## TiCu2 (P6/mmm)
PET-OMAD-S (machine-learned potential) results
stiffness matrix element C44: 30.38 GPa
Hill-averaged Poisson ratio: 0.329
longitudinal sound velocity vl (polycrystalline): 5.213 km/s
isotropic aggregate VS: 2.630 km/s
Debye temperature ΘD from the average sound velocity: 376.0 K

## ordered ZrIn0.5Al0.5 (P4/mmm)
PET-MAD-S 1.6 (machine-learned potential) results
stiffness matrix element C44: 74.26 GPa
Hill-averaged Poisson ratio: 0.264
longitudinal sound velocity vl (polycrystalline): 4.984 km/s
isotropic aggregate VS: 2.821 km/s
Debye temperature ΘD from the average sound velocity: 340.9 K